When a (11-20)-oriented rhombohedral MgZnO<sub>2</sub> surface in R-3m, #166 (6.0 Å thick film) is calculated with PBE+D3, the E<sub>vac</sub> − E<sub>CBM</sub> is 4.05 eV.

When a (010)-oriented monoclinic CuInSeS surface in Cc, #9 (8.0 Å thick film) is calculated with DFT-PBE, the E<sub>vac</sub> − E<sub>CBM</sub> is 4.08 eV.

When a two-dimensional structure of 2H-SnS<sub>2</sub> (layer number N = 1) is calculated with r2SCAN+D3(BJ), the E<sub>vac</sub> − E<sub>CBM</sub> is 5.18 eV. In the lab, SnS2 (P-3m1) shows an electron affinity of 4.16 eV (single crystal, 300 K, slight surface contamination, possible band bending, XPS and IPES).

We ran DFT-PBEsol on the (010) surface of monoclinic HfO2 in P21/c (5.2 Å film) and found that its E<sub>vac</sub> − E<sub>CBM</sub> is 1.85 eV. In the lab, HfO2 (phase not stated) shows an electron affinity of 2.7 eV.

We ran DFT-PBEsol on the (110) surface of GaAlP2 in I-42d (5.8 Å film) and found that its E<sub>vac</sub> − E<sub>CBM</sub> is 5.18 eV.

When a (110)-oriented beta-GaN surface (4.8 Å thick film) is calculated with DFT (LDA), the E<sub>vac</sub> − E<sub>CBM</sub> is 4.76 eV. When GaN (P63mc) is measured, the electron affinity is 4 eV.

We ran HSE06@PBE on a (100)-oriented tetragonal NaLiAsPN<sub>4</sub> surface in I-4, #82 (12.4 Å thick film) and found that its E<sub>vac</sub> − E<sub>CBM</sub> is 3.07 eV.

When a sheet of BiSbSeTe2 in R3m (3 layers) is calculated with PBE+D3(BJ) (remark: doubtful), the E<sub>vac</sub> − E<sub>CBM</sub> is 4.63 eV.

When a (110)-oriented NbFeSb half-Heusler surface (4.2 Å thick film) is calculated with DFT-r2SCAN (remark: doubtful), the E<sub>vac</sub> − E<sub>CBM</sub> is 4.14 eV.

When a (11-20)-oriented rhombohedral MgInAlO<sub>4</sub> surface in R3m, #160 (4.9 Å thick film) is calculated with DFT-PBEsol, the E<sub>vac</sub> − E<sub>CBM</sub> is 3.92 eV.

We ran PBE+D4 on the (100) surface of θ-Al2O3 in C2/m (17.4 Å film) and found that its E<sub>vac</sub> − E<sub>CBM</sub> is 2.53 eV. In experiments on Al2O3 (amorphous), the electron affinity is 3 eV.

When a slab model of the (110) surface of CsI (≈10 Å thick, Cs → Rb substitution at the outermost Cs sites) is calculated with DFT-PBE, the E<sub>vac</sub> − E<sub>CBM</sub> is 2.06 eV.

We ran DFT (LDA) on the (100) surface of Si3GeSn2 in Imm2 (4.1 Å film, hydrogen-capped) and found that its E<sub>vac</sub> − E<sub>CBM</sub> is 3.67 eV.

We ran DFT (LDA) on zirconium at the tin position (next to 5 S and 1 Se) in a sheet of Sn<sub>2</sub>S<sub>3</sub>Se (1 in every 12 substituted) and found that its E<sub>vac</sub> − E<sub>CBM</sub> is 5.71 eV.

When a (010)-oriented monoclinic Ge<sub>2</sub>STe surface in Cm, #8 (6.0 Å thick film) is calculated with HSE03, the E<sub>vac</sub> − E<sub>CBM</sub> is 4.16 eV.

When the (100) surface of TeSe in C2 (16.5 Å film) is calculated with DFT-PBEsol, the E<sub>vac</sub> − E<sub>CBM</sub> is 4.81 eV.

We ran PW91 on a (110)-oriented chalcopyrite ZnSiP<sub>2</sub> surface in I-42d, #122 (5.7 Å thick film) and found that its E<sub>vac</sub> − E<sub>CBM</sub> is 5.18 eV.

We ran PBE+D3(BJ) on a two-dimensional structure of monoclinic WMo<sub>2</sub>S<sub>3</sub>Se<sub>3</sub> in Cm, #8 (N = 2 layers) (remark: doubtful) and found that its E<sub>vac</sub> − E<sub>CBM</sub> is 3.77 eV.

When the (010) surface of Ga2AlN3 in Imm2 (4.8 Å film) is calculated with DFT-r2SCAN, the E<sub>vac</sub> − E<sub>CBM</sub> is 3.97 eV.

When a (010)-oriented orthorhombic KNa<sub>2</sub>Cl<sub>3</sub> surface in Immm, #71 (14.8 Å thick film) is calculated with WC, the E<sub>vac</sub> − E<sub>CBM</sub> is 1.02 eV.

We ran vdW-DF-C09 on a (11-20)-oriented rhombohedral Tl<sub>2</sub>ClBr surface in R-3m, #166 (6.8 Å thick film) and found that its E<sub>vac</sub> − E<sub>CBM</sub> is 3.38 eV.

We ran rev-vdW-DF2 on a two-dimensional structure of monoclinic Sb<sub>2</sub>SeTe<sub>2</sub> in Cm, #8 (N = 2 layers) (remark: doubtful) and found that its E<sub>vac</sub> − E<sub>CBM</sub> is 4.90 eV.

We ran HSE06+D3(BJ) on a neutral bismuth monovacancy (next to 2 Se and 4 Te) in a sheet of Bi<sub>4</sub>SeTe<sub>5</sub> (periodic cell with 20 atoms) (remark: doubtful: the cell, or its vacuum, may be too small for this result) and found that its E<sub>vac</sub> − E<sub>CBM</sub> is 5.56 eV.

We ran DFT-r2SCAN on a (110)-oriented orthorhombic SnSeS surface in Imma, #74 (10.8 Å thick film) and found that its E<sub>vac</sub> − E<sub>CBM</sub> is 5.20 eV.

When a (11-20)-oriented rhombohedral Pb<sub>2</sub>SSe surface in R-3m, #166 (8.5 Å thick film) is calculated with DFT-r2SCAN, the E<sub>vac</sub> − E<sub>CBM</sub> is 3.35 eV.

When a 2D slab of In₆TeSSe₄ in No. 8 (2-layer slab) is calculated with HSE06@PBE (remark: doubtful), the E<sub>vac</sub> − E<sub>CBM</sub> is 3.99 eV.

We ran HSE06@PBE on a (11-20)-oriented rhombohedral MgZnSe<sub>2</sub> surface in R3m, #160 (4.1 Å thick film) and found that its E<sub>vac</sub> − E<sub>CBM</sub> is 3.16 eV.

We ran PBE+D3 on a (100)-oriented tetragonal Mg<sub>2</sub>SnSiN<sub>4</sub> surface in I-4, #82 (4.7 Å thick film) and found that its E<sub>vac</sub> − E<sub>CBM</sub> is 3.38 eV.

When a (110)-oriented diamond cubic Si surface in Fd-3m, #227 (film thickness: 7.7 Å, termination: H) is calculated with HSE06@PBE, the E<sub>vac</sub> − E<sub>CBM</sub> is 3.27 eV.

When a two-dimensional structure of 1T-PtSSe (layer number N = 1) is calculated with DFT (LDA) (remark: doubtful), the E<sub>vac</sub> − E<sub>CBM</sub> is 5.00 eV.

When a (11-20)-oriented rhombohedral AlBN<sub>2</sub> surface in R3m, #160 (8.5 Å thick film) is calculated with DFT-PBEsol, the E<sub>vac</sub> − E<sub>CBM</sub> is 2.66 eV.

When a (100)-oriented orthorhombic SiGeO<sub>4</sub> surface in Cmmm, #65 (6.1 Å thick film) is calculated with PW91, the E<sub>vac</sub> − E<sub>CBM</sub> is 5.17 eV.